Calculations on the gas-phase ion-pair formation e⁻ + MnCp(CO)2(NH3) → MnCp(CO)2⁻ + NH3⁺ + e⁻ with r2SCAN-D4//ωB97X-D3(BJ) (remark: not checked against measurements; the double hybrid and the other functionals disagree) yield a thermochemical reaction threshold ΔE(0 K) of 9.51 eV.
Calculations on the gas-phase dissociative ionization e⁻ + Si(GeH3)(NMe2)3 → Si(GeH3)(NMe2)2 + NMe2⁺ (rearranged) + 2 e⁻ with PBE0-D3(BJ)//ωB97X-D3(BJ) (remark: not checked against measurements) yield a thermochemical reaction threshold ΔE(0 K) of 9.65 eV.
With PBEsol on r2SCAN+rVV10 geometries, we obtain for the short-circuited TiN(111)/Pca2_1-Hf0.5Zr0.5O2(001)/TiN(111) heterostructure with each electrode terminated by its Ti plane (8 cation planes thick, ordered alloy, rock-salt TiN strained to fit the film, abrupt single-domain model, polarization counted from cubic fluorite, with 1/6 O added for each outermost cation at its top interface) (remark: not checked against measurements; sensitive to spin; such voltages were far off in lab checks, mostly with the wrong sign) a (φn^top − φn^bottom)/e at zero displacement field of 0.13 V.
Calculations on the Na interstitial (Na_i) in β-silicon nitride (defect charge +1, conc. 1E20 cm-3, w/o free-carrier scattering, directional avg.) with PBEsol (partly with r2SCAN force constants) + T-matrix and Boltzmann transport (remark: the same calculation in r2SCAN missed its lab check on dopants that give free carriers; the defect's scattering is probably a little low; this method makes the pure crystal's conductivity far too high; rough, as an atom is too loosely held to be harmonic) yield a lattice thermal conductivity at 300 K with a boundary scattering length of 20 nm of 20.7 W/(m K), a lattice thermal conductivity at 300 K with a boundary scattering length of 100 nm of 46.9 W/(m K) and a lattice thermal conductivity at 300 K with a boundary scattering length of 1000 nm of 88.3 W/(m K).